With r2SCAN+rVV10 on r2SCAN geometries, we obtain for one impact of a neutral 35 eV Ar atom on Cl-Si(100)(2×1) with one Si-Cl bond on each dimer atom (incident along the normal, aimed at a point 0.1 Å from the highest atom, which is Cl, on a line that passes 0.10 Å from Cl 1.9 Å above the top and 0.67 Å from Si at the top, slab at 0 K) (remark: not checked against measurements; one trajectory, not a mean) a lasting energy change (of the relaxed slab and whatever left it, at rest, over the untouched slab and the free projectile) of 8.91 eV.

Calculations on one impact of a neutral 35 eV Ar atom on adsorbate-free monoclinic HfO$_{2}$(-111) (incident along the normal, aimed at a point 0.1 Å from the middle of the widest gap between the top atoms, on a line that passes 0.30 Å from O 2.0 Å below the top and 1.78 Å from Hf 1.5 Å below the top, slab at 0 K) with r2SCAN+rVV10 on r2SCAN geometries (remark: not checked against measurements; one trajectory, not a mean) yield a lasting energy change (of the relaxed slab and whatever left it, at rest, over the untouched slab and the free projectile) of 2.65 eV.

Calculations on one impact of a neutral 50 eV Ar atom on rearranged form of amorphous SiO2 with F (incident along the normal, aimed at a point 0.1 Å from the middle of the widest gap between the top atoms, on a line that passes 1.84 Å from F 0.5 Å below the top and 1.56 Å from O 1.2 Å below the top, slab at 0 K) with PBEsol on r2SCAN geometries (remark: not checked against measurements; a longer run might end differently; one trajectory, not a mean; a learned potential made the glass) yield a lasting energy change (of the relaxed slab holding the Ar and whatever left it, at rest, over the untouched slab and the free projectile) of 3.45 eV.

Calculations on one impact of a neutral 25 eV Ar atom on bare Si$_{0.5}$Ge$_{0.5}$(100)-p(2×2) with asymmetric dimers (incident along the normal, aimed at a point 0.1 Å from the highest Si atom, on a line that passes 0.10 Å from Si 0.9 Å below the top and 1.97 Å from Ge 3.1 Å below the top, slab at 0 K) with r²SCAN (remark: not checked against measurements; one trajectory, not a mean) yield a lasting energy change (of the relaxed slab and whatever left it, at rest, over the untouched slab and the free projectile) of 5.27 eV.

With RPBE on r2SCAN geometries, we obtain for one impact of a neutral 5 eV Cl atom on uncovered Cu(111) substrate (incident along the normal, aimed at a point 0.1 Å from the highest Cu atom, on a line that passes 0.10 Å from Cu at the top and 1.36 Å from Cu 2.1 Å below the top, slab at 0 K) (remark: not checked against measurements; one trajectory, not a mean) a lasting energy change (of the relaxed slab holding the Cl and whatever left it, at rest, over the untouched slab and the free projectile) of -3.00 eV.